First-principles data

formula; symmetry; case; theory; remark; result
an extra Co atom in amorphous Si3N4; -; charge 0, mean over cells' lowest sites; HSE06 on r2SCAN geometries; "not checked against measurements; a learned potential made the glass; the guest binds to a flaw of the glass in some cells"; solution energy relative to an isolated Co atom -2.47 eV
the reaction Al(CH3)Br2* → AlBr2* + CH3* on Al/Sc-terminated Al3Sc(111); -; -; rev-vdW-DF2; this method puts whole depositions too far uphill; ΔEr (each adsorbed species calculated separately) 0.34 eV
bare C54-TiSi2(001); -; "surface Ti atom (bonded to 7 Si, and to N of the adsorbate; level with the adsorbate-free surface's top heavy atom) beside intact adsorbed NH2, coverage 0.64 per nm²"; r2SCAN ΔSCF on r2SCAN+rVV10 geometries; "its lab check passed, but had no case like this; the thin slab distorts; the surface is metastable, as it has a lower form; its calibration, in a metal, may not carry over"; Ti 2p3/2 BE (vs. EF, one-point calibration to experiment) 453.96 eV
gaseous ScH3; -; name: scandium trihydride; CCSD(T)//ωB97X-D3(BJ); not checked against measurements; "IE_v 10.13 eV; adiabatic IE with rearrangement upon ionization 7.48 eV; vertical electron affinity 0.56 eV; electron affinity (adiabatic) 0.80 eV; vertical photodetachment energy of the anion 0.98 eV"
gas-phase dissociative electron attachment e⁻ + Hf(NH2)(NMe2) → Hf(NH2) + NMe2⁻; -; -; B2GP-PLYP-D3(BJ)//ωB97X-D3(BJ); not checked against measurements; thermochemical threshold Eth(0 K) 3.61 eV
freestanding (110)-oriented tetragonal HfO2 (P42/nmc) thin film with a thickness of 6 cation layers; -; top and bottom surfaces each with 1 additional O bonded as peroxide per 26 Å² in-plane cell, indices in the 3.6 × 3.6 × 5.2 Å basis; r2SCAN+rVV10; "not checked against measurements; it may have no barrier to the lower form; only metastable"; "interlayer separation Δz between cation planes 1 and 2 (plane 1 at the surface, two-face average) 2.561 Å; interlayer separation Δz between cation planes 2 and 3 (plane 1 at the surface, two-face average) 2.558 Å; interlayer separation Δz between cation planes 3 and 4 (plane 1 at the surface, two-face average) 2.525 Å"
bare Cu(111) versus methylated amorphous SiO2 (a model of SiOCH), with 2.8 Si-CH3 and 1.4 OH per nm²; -; "initial uptake of RuO4 after the inhibitor aniline (100 Pa; a full layer wherever it stays), precursor at 10 Pa"; transition-state theory on optB88-vdW//r2SCAN+rVV10 (no better than guessing on published processes); "r2SCAN+rVV10 missed its lab check on sticking probabilities; first steps on ideal surfaces, not a film's selectivity; one patch of a glass that a learned potential made; the slab may have a lower form; this approach missed its lab check on selectivity; uptake on Cu(111) may be too low; uptake on SiOCH is rough"; "base-10 logarithm of the uptake rate on Cu(111) relative to SiOCH at 150 °C 12.0; base-10 logarithm of the uptake rate on Cu(111) relative to SiOCH at 250 °C 10.5; base-10 logarithm of the uptake rate on Cu(111) relative to SiOCH at 350 °C 9.5"
Y,Nb-codoped polar orthorhombic ZrO2 (Pca2₁) with 6.25% Y and 6.25% Nb on the cation sites; -; Zr28Y2Nb2O64 SQS (one configuration), (001) film strained biaxially by 0%, collective polarization reversal with role reversal of polar and spacer layers; HSE06 on r2SCAN+rVV10 geometries; -; computed energy gap (at the transition state) 4.79 eV
amorphous InGaZnO4 with a low mass density of 5.24 g cm⁻³; -; "O atom (bonded to 2 In, 1 Ga and 1 Zn; 3.39 Å from the defect) at interstitial H (charge +1; as a hydroxyl; nearest metals Zn at 2.4 Å, In at 2.6 Å, In at 2.9 Å, In at 3.1 Å and Ga at 3.2 Å)"; HSE06 on r2SCAN geometries; "such values missed their lab check; a learned potential made the glass"; NQCC C_Q for ¹⁷O -3.60 MHz
Rh2YSi2; I4/mmm; after r2SCAN structural relaxation; GGA-PBEsol; -; mean Fermi velocity vF 5.55 ×10⁵ m/s
parallel bilayer van der Waals heterostructure of PtS2 on HfS2 undergoing interlayer sliding from AbC AbC to AbC BcA; -; stacking sequence read from the bottom up, capital letters denote anions, lattice-matched by strain; DFT-LDA; "not checked against measurements; the LDA lacks long-range dispersion"; interlayer binding energy (in AbC AbC stacking) 14.32 meV/Å²
bixbyite In2O3; -; T = 300 K, BTE-RTA; HSE06 (partly with r2SCAN force constants) + Boltzmann transport (3- and 4-phonon and isotope scattering); -; "phonon MFP Λ at κ_cum/κL = 10% 7.2 nm; phonon MFP Λ at κ_cum/κL = 50% 120 nm; phonon MFP Λ at κ_cum/κL = 90% 560 nm"
Zr(NMe2)4 adsorbed on Ru(0001), with a quarter layer of O in hcp hollows (2×2); -; not dissociated, surface concentration 0.99E14 cm-2; r2SCAN+rVV10; -; "shortest bond from adsorbate Zr to surface Ru 2.83 Å; shortest bond from adsorbate N to surface Ru 2.24 Å; shortest bond from adsorbate Zr to surface O 2.22 Å; largest-magnitude change in Zr-N bond length on adsorption (signed) 0.364 Å; largest-magnitude change in C-N bond length on adsorption (signed) 0.033 Å; largest-magnitude change in C-H bond length on adsorption (signed) -0.016 Å"
CH3NH2(a) → CH3(a) + NH2(a) at the Al-terminated RuAl(100) surface; -; -; rev-vdW-DF2; "this method missed its lab check; the program warned about an electronic state"; activation energy from the adsorbed reactant 1.81 eV
Ag2Ba; P6/mmm; after r2SCAN structural relaxation; LAK + Boltzmann transport with a constant mean free path; the same calculation in r2SCAN missed its lab check; "low-field ordinary Hall constant at 295 K for a field applied along the a direction (positive if hole-like) -8.12 ×10⁻¹⁰ m³/C; low-field ordinary Hall coefficient RH at 295 K for B ∥ c -7.64 ×10⁻¹⁰ m³/C; directionally averaged low-field Hall coefficient R0 at T = 295 K -7.96 ×10⁻¹⁰ m³/C"
wurtzite-type AlN with calcium substituted on 8.33% and hafnium on 8.33% of the cation sites; -; (0001) film, equibiaxial strain +2%, one SQS realization, cell contents Al40Ca4Hf4N48; r²SCAN; not checked against measurements; "static dielectric tensor component ε11 = ε22 at constant strain (3 ∥ c) 9.12; static relative permittivity εr along c at constant strain 11.62"
Rh2Si; Pnma, orthorhombic; Cl at the Rh position, Rh site, Wyckoff 4c, nearest neighbor Si, dNN = 2.39 Å; RPBE + defect scattering theory; "not checked against measurements; another form has nearly the same energy"; average residual resistivity per at.% over crystal directions, dilute limit 64.0 μΩ cm per at.%
NiSi; Pnma; freestanding 1.17-nm-thick (010)-oriented thin film, 7-layer slab; r²SCAN; not checked against measurements; "energy per atom relative to the bulk crystal at 0 K 0.256 eV/atom; effective surface energy γ_eff at 0 K (excess energy per nominal area) 2.01 J m⁻²"
amorphous phase of In-Ga-Zn-O with 10:1:1 cation stoichiometry; -; "In atom (bonded to 6 O; 3.26 Å from the defect) at interstitial H (charge -1; as H on metal; nearest metals Zn at 1.8 Å, In at 2.0 Å, In at 2.1 Å, Zn at 3.2 Å and In at 3.3 Å)"; HSE06 on r2SCAN geometries; "such values missed their lab check, which had only other elements; a learned potential made the glass; usually not the lowest form at this charge"; C_Q(¹¹⁵In) 159 MHz
gas-phase ion-pair formation e⁻ + Co(EtCp)H → CoH⁺ + EtCp⁻ + e⁻; -; -; ωB97M-V//ωB97X-D3(BJ); not checked against measurements; thermochemical threshold Eth(0 K) 9.54 eV
zincblende InAs; -; Ag_In; r2SCAN+rVV10; -; "d_min(Ag–As), q = -1 2.53 Å; off-centre displacement of the Ag atom at charge -1 0.04 Å"
Rh(PF3)3* dissociation into Rh(PF3)2* and PF3* on the Al/Rh-terminated RhAl(110) surface; -; -; harmonic transition-state theory on rev-vdW-DF2; this method missed its lab check on barriers; "log10 kf(200 °C) in s⁻¹ 6.3; log10 kf(300 °C) in s⁻¹ 7.4; log10 kf(400 °C) in s⁻¹ 8.1; base-10 logarithm of the per-site reverse rate constant in s⁻¹ at 300 °C and unit coverages 0.7"
amorphous WO3 with 4.1 OH/nm² (model of the native oxide on W); -; reaction O-H* + Hf(MeCp)2Me(OMe) → O-Hf(MeCp)2Me* + MeOH (Hf(MeCp)2Me(OMe) = methoxo(methyl)bis(methylcyclopentadienyl)hafnium), cell footprint 1.46 nm², gas pressure set to 10 Pa; transition-state theory on r2SCAN+rVV10; "this method missed its lab check on sticking probabilities; an upper limit; no saddle was found; one patch of a glass that a learned potential made"; log10 of the reactive sticking probability at 250 °C 0.0
amorphous In-Ga-Zn oxide (In:Ga:Zn = 1:3:2); -; "In atom (bonded to 5 O; 3.77 Å from the defect) at an O vacancy holding one H (charge -1; as H on metal; the missing O was bonded to 3 Ga; nearest metals Ga at 1.4 Å, In at 2.1 Å, Zn at 2.4 Å, Ga at 3.3 Å and Ga at 3.4 Å)"; HSE06 on r2SCAN geometries; "such values missed their lab check, which had only other elements; a learned potential made the glass; metals trap two of the electrons, and in HSE06 such forms are almost never as stable as charge +1"; C_Q(¹¹⁵In) -319 MHz